DFT results

formula  space group  case  method  remark  result  observed
L12 PtNi3  Pm-3m, No. 221  biaxially strained by +2% in the (110) plane  HSE06  -  calculated band gap 0.00 eV  -
ScWN3  Ama2, No. 40  same cell size and shape as YWN3  PBEsol  doubtful  average ε_∞ 8.183; zero-frequency electronic refractive index (directional average) 2.861  -
AlB2-type HfB2  P6/mmm, No. 191  -  r²SCAN  -  resistivity ρ at 300 K 5.0 micro-ohm cm  resistivity = 10 μΩ cm
NaCdAsO4  I-4, No. 82  same cell size and shape as NaZnAsO4  r2SCAN0  -  calculated band gap 5.29 eV  -
In5NP2As2  R3m, No. 160  under 2 GPa  GFN1-xTB (tight binding)  without LO-TO splitting  highest Γ-point phonon frequency 454 cm-1  -
GaBP2  P3m1, No. 156  biaxially strained by +1.5% in the (0001) plane  HSE06  -  strain perpendicular to the (0001) plane -0.388 %  -
KNa2YCl6  R3, No. 146  -  PBEsol  -  softest optical mode frequency at q = 0 (negative if unstable) 62.16 cm-1; average ε_∞ 2.626; zero-frequency electronic refractive index (directional average) 1.621; extraordinary minus ordinary refractive index -0.001  -
W2IrRu  P4/mmm, No. 123  -  r²SCAN  -  ρλ perpendicular to the c-axis 5.058 10⁻¹⁶ Ω m²; ρλ figure of merit for c-axis transport 10.87 10⁻¹⁶ Ω m²  -